First-principles data

Task: estimate the DFT-r2SCAN result for a Zn atom (bonded to 5 O; 2.49 Å from the defect) at interstitial H (charge +1; as a hydroxyl; nearest metals Ga at 2.3 Å, Zn at 2.5 Å, Zn at 2.5 Å, In at 2.6 Å and Zn at 2.7 Å) in InGaZnO₄ (amorphous) (remark: not checked against measurements; a learned potential made the glass; without the cell's charged background, about 0.2 eV higher per unit of positive charge; with the core hole its sign may differ).
Answer: Zn 1s binding energy shift in the initial-state approximation, relative to the Zn mean in the pristine film 0.15 eV and ΔE_B(Zn 1s, initial state) with respect to the same site in the defect-free cell 0.12 eV

Task: estimate the DFT-PBEsol result for tetragonal (P42/nmc) Hf0.5Zr0.5O2 with Ti on 6.25% of the cation sites (clamped to the polar phase's (001) plane at -3% biaxial strain, in its own lowest orientation, one quasi-random Hf15Zr15Ti2O64 cell) (remark: not checked against measurements; the tetragonal cell is distorted, and is tetragonal only on average).
Answer: mean electronic dielectric constant 5.41

Task: estimate the r2SCAN+rVV10 result for polar orthorhombic (Pca21) ZrO2 with Nb on 12.5% of the cation sites and compensating vacancies on 3.12% of the cation sites (stress-free, one quasi-random Zr27Nb4O64 cell).
Answer: Bader charge of Nb (average) 2.86 e, Bader charge of Zr (average) 2.69 e and Bader charge of O (average) -1.31 e

Task: estimate the RPBE//rev-vdW-DF2 result for the reaction Al(CH3CH(CH2)CH3)* + H* → Al* + CH3CH(CH3)CH3* on Al-terminated Al3Ti(110).
Answer: barrier height from the separately adsorbed reactants 1.64 eV

Task: estimate the rev-vdW-DF2//r2SCAN+rVV10 result for the reaction PH3(g) → PH2* + H* (dissociative adsorption; PH2 goes to the Ga atom and H to the As atom) at the two atoms of one dimer (bare Ga and bare As) on clean GaAs(001)-c(4×4)α (the dimer is the middle one of its block, 1.28 nm² cell) (remark: not checked against measurements).
Answer: binding energy before reaction (negative if bound) -0.63 eV and energy of reaction, from isolated reactants to product -0.30 eV

Q: What does transition-state theory on HSE06-D3(BJ)//r2SCAN+rVV10 with a ωB97M-V cluster correction give for the etch step (*Si)(*SiH)SiF2 + H2O(g) → (*SiH)SiF2(OH) + *SiH (H2O breaking the Si-Si back bond; once the site has reacted with 1 HF) on H-terminated Si(110) (one H per surface Si atom) (1.25 nm² surface cell) (remark: r2SCAN+rVV10 missed its lab check on barriers; a higher saddle may lie on the way)?
A: The log10 of the reaction rate per free site in s⁻¹ from the gas phase at 1 Torr and 25 °C is -10.7, the log10 of the reaction rate per free site in s⁻¹ from the gas phase at 1 Torr and 250 °C is -5.2, the log10 of the reaction rate per free site in s⁻¹ from the gas phase at 1 Torr and 600 °C is -2.3, the log10 of the rate constant in s⁻¹ for reaction from the adsorbed state at 25 °C is -4.2 and the log10 of the rate constant in s⁻¹ for reaction from the adsorbed state at 250 °C is 2.1.

Task: estimate the LAK on r2SCAN geometries result for an O atom (bonded to 2 In and 2 Zn at 1.90 to 2.57 Å) in amorphous indium zinc oxide with an atomic In:Zn ratio of 1:3 (non-defective cell, melt-quench realization 3) (remark: such values missed their lab check; a learned potential made the glass).
Answer: ¹⁷O QCC (C_Q) 2.04 MHz

Task: estimate the HSE06 ΔSCF on r2SCAN+rVV10 geometries result for a surface O atom (bonded to H and Si, and to Ga of the adsorbate; donating an H bond to O; 0.1 Å below the adsorbate-free surface's top heavy atom) beside the adsorbed product of the step O-H* + GaEt3 → O-GaEt2* + C2H6 on hydroxylated α-cristobalite SiO₂(101) (single silanols, 4.9 OH/nm²) (0.61 nm⁻² coverage) (remark: its lab check passed, but had no case like this; the product may have lower forms).
Answer: O 1s core-level binding energy (CLBE, from the surface's pre-adsorption vacuum level, aligned to one measured peak) 539.07 eV and O 1s chemical shift referenced to the substrate's own O 1s line 1.12 eV

Q: What does optB88-vdW//r2SCAN+rVV10 give for the reaction BuSH → C4H9S* + H* (BuSH = butanethiol) on bare Mo(110) (1.12 nm² cell) (remark: not checked against measurements)?
A: The adsorbed-product state energy with respect to the isolated reactants is -3.40 eV.

Task: estimate the DFT-r2SCAN result for an O atom (bonded to 3 In; to 4 In without the defect; 2.91 Å from the defect) at interstitial H (charge -1; as H on metal; nearest metals In at 2.0 Å, In at 2.0 Å, In at 2.8 Å, In at 2.9 Å and In at 3.0 Å) in amorphous 3:1:1 indium-gallium-zinc oxide (remark: not checked against measurements; a learned potential made the glass; usually not the lowest form at this charge; includes a lasting rearrangement of the glass; without the cell's charged background, about 0.2 eV higher per unit of positive charge; with the core hole its sign may differ).
Answer: O 1s binding energy shift in the initial-state approximation, relative to the O mean in the pristine film -0.37 eV and ΔE_B(O 1s, initial state) with respect to the same site in the defect-free cell -0.41 eV

Q: What does DFT-PBEsol give for Y-doped wurtzite AlN with Y on 16.7% of cation sites, confined to alternate (0001) planes (Al₄₀Y₈N₄₈ supercell, cell shape and volume relaxed to zero stress)?
A: The stiffened longitudinal acoustic velocity along c is 9.09 km s⁻¹.

Task: estimate the r2SCAN+SOC result for hexagonal Lu₅Ge₃ (space group P6₃/mcm, #193) (cell and coordinates from the r²SCAN meta-GGA).
Answer: ballistic conductance per unit area across the (0001) plane 0.221 ×10¹⁵ S/m², ballistic conductance per unit area across the (10-10) plane 0.171 ×10¹⁵ S/m², ballistic conductance per unit area across the (11-20) plane 0.172 ×10¹⁵ S/m² and ballistic conductance per unit area across the (10-11) plane 0.204 ×10¹⁵ S/m²

Q: What does DFT-r2SCAN give for a scandium–hydrogen defect pair (Sc(Si)–Hᵢ) in 4H-SiC (space group P6₃mc, #186) (4H polytype, charge 0, Cs symmetry, local vibrational mode: the highest of 4, mainly a stretch of C-H)?
A: The fraction of the mode's kinetic energy localized on the defect's H atom is 0.93, the mode KE fraction on one C (1.08 Å from defect H) is 0.07 and the vibration angle of the defect's H atom with respect to the c-axis is 68 deg.

Q: What does DFT (LDA) give for a perovskite SrTiO₃ supercell of 4 formula units with 1 Ti replaced by Ga and 1 H added interstitially (lowest-energy configuration found, zero stress, space group Pm, pseudocubic axes a ≤ b ≤ c, single-domain response at 0 K and constant strain) (remark: the same calculation in r2SCAN+rVV10 missed its lab check; the cell is polar, so this may be a frozen ferroelectric's response; omits the quantum motion that keeps real SrTiO3 non-polar)?
A: The large-signal permittivity along c over ±1 MV/cm is 86.4, the ΔP_c at 1 MV/cm is 7.56 μC/cm² and the ESD at 1 MV/cm along c is 3.38 J/cm³.

Q: What does r2SCAN + transition-state theory give for H_i in amorphous Ga₂O₃ (remark: a learned potential made the glass; the activation energy is too high, to judge by measurements)?
A: The SD over samples of the activation energy for defect diffusion (charge +1, 100–400 °C) is 0.17 eV.

Q: What does rev-vdW-DF2 give for the band of the O-H stretch of OH bonded to two Al (the lower in wavenumber of 2 such; 2 modes per cell) at the reacting site before the step O-H* + Hf(OMe)4 → O-Hf(OMe)3* + MeOH on OH-terminated α-Al₂O₃(0001) with 15.3 bridging OH nm⁻² (cell area 1.4 nm²) (remark: such values missed their lab check in r2SCAN+rVV10)?
A: The intensity-weighted ⟨ν̃_harm⟩ is 3672 cm-1.

Task: estimate the ωB97M-V//r2SCAN+rVV10 result for the reaction Hf* + 4 F* + 4 Sn(acac)2(g) → Hf vacancy + Hf(acac)4(g) + 4 SnF(acac)(g) at a top Hf atom (originally bonded to 5 F and 1 O) on amorphous HfO2 with 6.7 F per nm² (1.19 nm² cell) (remark: r2SCAN+rVV10 missed its lab check on which materials etch; one patch of a glass that a learned potential made; the surface is metastable, as it has a lower form).
Answer: energy of the overall reaction per atom removed 3.46 eV

Q: What does HSE06 on r2SCAN geometries give for an O atom (bonded to 2 In and 1 Zn at 1.90 to 2.06 Å) in amorphous 2:1:1 indium-gallium-zinc oxide (non-defective cell, melt-quench realization 1) (remark: such values missed their lab check; a learned potential made the glass)?
A: The ¹⁷O QCC (C_Q) is 5.01 MHz.

Q: What does LDA on r2SCAN+rVV10 geometries give for the 180° domain boundary on (21-30) in wurtzite ZnO (kinked IDB*, kink spacing 2½ cells, migrating by kink motion) (remark: not checked against measurements)?
A: The domain wall formation energy per unit area is 213.4 mJ/m² and the domain-wall migration barrier per unit area is 96.8 mJ/m².

Q: What does rev-vdW-DF2 give for H2 adsorbed on Ru(0001) precovered with 1.9 dmpd per nm² (1.59 nm² cell, dmpd: 2,4-dimethylpentadienyl) (remark: this method missed its lab check on clean surfaces; an adsorbed state may be short-lived)?
A: The E_ads (negative if bound) is -0.22 eV.

Q: What does LAK give for NiAs-type PtSb (space group P63/mmc) (r2SCAN structure)?
A: The v_F (Fermi-surface average) is 9.61 ×10⁵ m/s.

Task: estimate the r2SCAN on r2SCAN+rVV10 geometries result for an unsupported (0001) nanosheet of 6 cation layers taken from the wurtzite polymorph of GaN (P6_3mc) ((2×2) surface cell of 35 Å², F⁻ added to the positive face and H⁺ to the negative face, 3 of each) (remark: not checked against measurements).
Answer: specific surface energy (mean of both faces, relative to the crystal and free HF at 0 K) 0.10 J/m2, energy with respect to bulk wurtzite (P63mc) and gas-phase HF at 0 K 19.1 meV per cation and total-energy change per pair of compensating surface charges, relative to the bare film, with HF consumed (negative if favored) -4.666 eV

Task: estimate the r2SCAN-D4//ωB97X-D3(BJ) result for the gas-phase abstraction MoO2I2 + H → MoO2I + HI (remark: the same calculation in ωB97M-V missed its lab check on transition metals' reaction enthalpies).
Answer: enthalpy change of the reaction at 298 K 1.8 kJ/mol

Task: estimate the r2SCAN+rVV10 on r2SCAN geometries result for an extra Sr atom in FSG dielectric (SiOF) (7% F) (charge state +2, averaged over cells) (remark: not checked against measurements; the glass is a bond-switching model).
Answer: barrier for 10 Å migration out of its deepest site 0.96 eV